{"formula": "NbPt4Pd2", "case": "(110)-oriented film, thickness ≈ 11 Å, indices referred to the ordered cell, Ni substituted for the outermost Pd", "xc": "hybrid DFT (HSE06)", "D(E) averaged from about 0.2 eV below to about 0.2 eV above EF [states/eV per atom]": 0.481}
{"formula": "β-YDS", "sg": "C2/m, #12", "case": "Hf_Y center, 1 out of 6", "xc": "rSCAN", "remark": "doubtful: it includes the strain energy of another functional's geometry", "ΔE_sub [eV]": 2.73}
{"formula": "RuTlF6", "sg": "R-3, #148", "case": "Ti_Ru center, 1 out of 4", "xc": "DFT (r2SCAN)", "ΔE_sub [eV]": -6.31}
{"formula": "Nb5Ga2Sb", "sg": "I4/mcm, #140", "case": "Nb_i^{0} center, 32-atom supercell", "xc": "DFT (r2SCAN)", "greatest distance moved by any host atom [Å]": 0.775}
{"formula": "MgBeSe2", "sg": "Cm, #8", "xc": "hybrid DFT (HSE06)", "calculated largest eigenvalue gap in the neighborhood of the Fermi level [eV]": 3.696, "calculated energy gap between occupied and unoccupied states [eV]": 3.696}
{"formula": "Hf3Ti2S10", "case": "P_S center (site 3 of 5) in a sheet, 1 out of 20", "xc": "hybrid DFT (HSE06)", "remark": "doubtful: the k-mesh, or the interpolation on it, may be too coarse", "calculated largest eigenvalue gap in the neighborhood of the Fermi level [eV]": 1.098}
{"formula": "BaPb3Se3S", "sg": "I4/mmm", "xc": "DFT (PBEsol)", "remark": "doubtful: the cell and its end members may not have kept one structure", "mixing energy relative to BaPb3S4 and BaPb3Se4 in the P4/mmm structure [meV atom⁻¹]": 12.96}
{"formula": "(11-20) alpha-iron sesquioxide surface", "case": "9.4 Å thick layer", "expt.": "bulk Fe2O3 (hematite, R-3c): band gap 2.2 eV", "xc": "DFT (PBEsol)", "calculated electronic band gap [eV]": 0.00}
{"formula": "In3O4", "sg": "I4_1/amd, #141", "case": "Si_In center (4-fold site), 1 out of 12", "xc": "PET-MAD-S 1.6 (machine-learned potential)", "ΔE_sub [eV]": -0.82}
{"formula": "wolframite-type InVO4", "sg": "P2/c", "case": "Cd substituting for V, 1 in 4", "xc": "DFT (r2SCAN)", "cell parameter a [Å]": 4.840, "length of lattice vector b [Å]": 5.667, "c-axis length [Å]": 5.106, "average distance from the dopant site to its 6 nearest neighbors [Å]": 2.195, "atomic volume change ΔΩ/Ω0 [%]": 5.722}
{"formula": "Hf4O", "sg": "Fdd2, #43", "xc": "DFT (PBEsol)", "cell volume per atom [A^3/atom]": 17.8}
{"formula": "(010) double perovskite Ca2AlNbO6 surface", "case": "10.8 Å thick layer", "xc": "DFT (PBEsol)", "E_vac − E_CBM [eV]": 3.13}
{"formula": "(11-20) Ta2NbWC2 surface", "sg": "P3m1, #156", "case": "7.7 Å thick layer", "xc": "DFT (PBEsol)", "surface energy σ [J m⁻²]": 3.71}
{"formula": "(100) HfCuGe2 surface", "sg": "P4/nmm, #129", "case": "5.6 Å thick layer", "xc": "vdW-DF3-opt1", "vacuum work function [eV]": 4.54}
{"formula": "Fe2Ir", "sg": "C2/m", "case": "(001) surface, 11.7 Å film", "xc": "DFT (PBEsol)", "surface energy σ [J m⁻²]": 2.97}
{"formula": "Sr2Zn3Ga5", "sg": "P-4m2, #115", "case": "V_Sr^{0} center, 30-atom supercell", "xc": "hybrid DFT (HSE06)", "D(E) averaged from about 0.4 eV below to about 0.4 eV above EF [states/eV per atom]": 0.314}
{"formula": "Ba2Pd3AgSb4", "sg": "P-4m2, #115", "case": "B_i^{0} center, vs. pure elements, 30 atoms/cell", "xc": "r2SCAN+rVV10", "remark": "doubtful: it includes the strain energy of another functional's geometry", "defect formation energy [eV]": 1.62}
{"formula": "Cs3Rb2I5", "case": "(100)-oriented film, t_film ≈ 8 Å, surface ∥ parent {211}_cubic", "xc": "hybrid DFT (HSE06)", "calculated electronic band gap [eV]": 3.59}
{"formula": "HfTiMoCu", "sg": "P4mm, #99", "xc": "DFT (PBEsol)", "Debye characteristic temperature from elastic data [K]": 302.6}
{"formula": "Sr3SiO", "sg": "Imma", "xc": "DFT (PBEsol)", "VRH shear modulus G [GPa]": 23.21, "aggregate Young's modulus Y (VRH) [GPa]": 60.50, "isotropic Poisson ratio (VRH)": 0.303, "polycrystalline P-wave velocity [km/s]": 4.486, "transverse acoustic velocity vT in polycrystalline form [km/s]": 2.385, "Debye characteristic temperature from elastic data [K]": 271.4}
{"formula": "SrLaSi3", "sg": "Cmcm, #63", "xc": "DFT (r2SCAN)", "cell volume per atom [A^3/atom]": 23.8}
{"formula": "CmPd3", "sg": "Pm-3m, #221", "case": "V_Pd^{0} center, 32-atom supercell", "xc": "DFT (r2SCAN)", "remark": "doubtful", "D(E) averaged from about 0.4 eV below to about 0.4 eV above EF [states/eV per atom]": 0.397}
{"formula": "BaCaP2", "sg": "P-6m2, #187", "xc": "HSE12", "cell volume per atom [A^3/atom]": 28.9}
{"formula": "(110) ScPt2In surface", "sg": "P4/mmm, #123", "case": "7.3 Å thick layer", "xc": "hybrid DFT (HSE06)", "vacuum work function [eV]": 4.32}
{"formula": "Cs2Rb4Au6Sb3As", "sg": "Pm, #6", "xc": "AM05", "mixing energy relative to CsRb2Au3Sb2 and CsRb2Au3As2 in the R-3m structure [meV atom⁻¹]": 1.624}
{"formula": "BaWN3", "sg": "C2/m", "case": "O substituting for N (next to 1 N), 1 in 18", "xc": "DFT (r2SCAN)", "cell parameter a [Å]": 13.49, "length of lattice vector b [Å]": 3.881, "c-axis length [Å]": 6.581, "mean dopant–nearest-neighbour distance [Å]": 1.427, "atomic volume change ΔΩ/Ω0 [%]": -1.568}
{"formula": "PtAuAg2", "sg": "R-3m", "case": "(11-20) surface, 7.0 Å film", "xc": "DFT (PBEsol)", "remark": "doubtful", "D(E) averaged from about 0.2 eV below to about 0.2 eV above EF [states/eV per atom]": 0.387}
{"formula": "Ru4IrNi2", "sg": "P3m1", "xc": "DFT (PBEsol)", "D(E) averaged from about 0.4 eV below to about 0.4 eV above EF [states/eV per atom]": 1.147}
{"formula": "Pd5Au2Ag", "sg": "Pbam, #55", "case": "Ag_Au^{0} center, 32-atom supercell", "xc": "DFT (r2SCAN)", "D(E) averaged from about 0.4 eV below to about 0.4 eV above EF [states/eV per atom]": 0.965}
{"formula": "CrMn2Al", "sg": "P4/mmm, #123", "case": "Mn_Cr^{0} center, 32-atom supercell", "xc": "DFT (PBEsol)", "remark": "doubtful", "D(E) averaged from about 0.4 eV below to about 0.4 eV above EF [states/eV per atom]": 0.929, "spin polarization around the Fermi energy [%]": -43.43, "net μ_spin per cell [μ_B]": 5.543, "maximum site-projected spin moment [μ_B]": 1.504}
{"formula": "Mg5Sc3", "sg": "Cmmm", "case": "Mn substituting for Sc (14-fold site), 1 in 12", "xc": "DFT (PBEsol)", "remark": "doubtful", "net μ_spin per cell [μ_B]": 3.092}
{"formula": "ferroelectric lithium metatantalate", "case": "P_O center, 1 out of 24", "xc": "DFT (PBEsol)", "net μ_spin per cell [μ_B]": 1, "maximum site-projected spin moment [μ_B]": 0.382}